Computed values

r²SCAN gives the SnNiAg2(100) surface [Pmn2_1] (6.8 Å thick film) (remark: doubtful) a DOS near EF (about ±0.2 eV) of 0.569 states/eV per atom. PBE gives a neutral V(Si) center in C4Si [R-3m] (70-atom cell, C-rich growth conditions) (remark: doubtful: it includes the strain energy of another functional's geometry) an E_form of 5.45 eV. r²SCAN gives a (001) film of MoCo2B4 (about 12 Å thick, with Ni for the outermost Co) a work function of 5.02 eV. LDA gives an ultrathin sheet of SbNbTe4 [Pmn2_1] (1 layer thick) (remark: doubtful: it includes the strain energy of another functional's geometry) an enthalpy of formation of -0.05 eV/atom. SevenNet-l3i5 (machine-learned potential) predicts that the Fe3Ge(0001) surface [P6_3/mmc] (4.0 Å thick film) has a surface energy σ of 1.18 J/m^2. SevenNet-l3i5 (machine-learned potential) predicts that a neutral Pd vacancy in LaPdGa6 [P4/mmm] (32-atom cell, from the pure elements) has an E_form of 1.71 eV. PET-OMat-S (machine-learned potential) gives a Pb(Al) center in ordered Ga0.75Al0.25N [P-43m] (site fraction 1/4) an energy of substitution of 5.60 eV. PET-OMat-S (machine-learned potential) gives a neutral As vacancy in AlBAsSb [R3m] (28-atom cell, from the pure elements) an E_form of 2.79 eV. PBEsol predicts that the Ni3Co(0001) surface [P6_3/mmc] (8.0 Å thick film) has a surface energy σ of 2.26 J/m^2. LDA predicts that the (001) surface of MgO [Fm-3m] (8.3 Å film) has a surface energy σ of 1.17 J/m^2. In the lab, it shows a surface energy of 1.2 J/m² ((001) face, extrapolated to 0 K, cleavage or contact angle). LDA predicts that an ultrathin sheet of TaSeS has a theoretical band gap of 0.00 eV. optB86b-vdW gives the Zn2Ba3As4(010) surface [C2/m] (9.0 Å thick film) (remark: doubtful: it includes the strain energy of another functional's geometry) a surface energy σ of 0.80 J/m^2.